DFT results

Q: What does MS0 give for β-NaFeO2-type MgSiN₂?
A: The volume is 10.6 Å³ per atom.

Q: What does MS0 give for Cu₄SnIn in F-43m, cubic?
A: The volume is 14.7 Å³ per atom.